{"formula": "melt-quenched amorphous InGaZnO4 (quench rate 3 K/ps)", "case": "In atom (bonded to 5 O; 2.97 Å from the defect) at an O vacancy holding one H (charge -1; as H on metal; the missing O was bonded to 1 In, 1 Ga and 2 Zn; nearest metals Ga at 1.2 Å, Ga at 1.7 Å, Ga at 2.8 Å, Zn at 3.0 Å and In at 3.3 Å)", "xc": "HSE06 on r²SCAN geometries", "remark": "such values missed their lab check, which had only other elements; a learned potential made the glass; it may ionize in a larger cell; metals trap two of the electrons, and in HSE06 such forms are almost never as stable as charge +1", "C_Q(¹¹⁵In) [MHz]": -142}